{"formula": "BaCO3", "sg": "R3m", "xc": "r²SCAN0", "theoretical least direct gap [eV]": 7.71, "density [g/cm³]": 4.41, "energy above competing phases [meV/atom]": 22, "experiment": "BaCO3 (Pnma): density 4.3 g/cm³ (288 K)"}
{"formula": "rubidium radium bromide (RbRaBr3)", "sg": "Pnma", "xc": "DFT-HSE06", "theoretical least direct gap [eV]": 5.03}
{"formula": "lithium silver chromium fluoride (LiAgCrF6)", "sg": "C2", "xc": "r²SCAN+U", "theoretical least direct gap [eV]": 0.22}
{"formula": "Ca2Cu3Mn3O12", "sg": "P-1", "xc": "r²SCAN+U", "theoretical band gap [eV]": 0.1}